orthorhombic MnAl2BO6 (space group Pnma) | hybrid DFT (HSE06) | cell volume per atom 8.7 Å³/atom
TaB6 (space group R-3m) | DFT (r2SCAN) | cell volume per atom 8.2 Å³/atom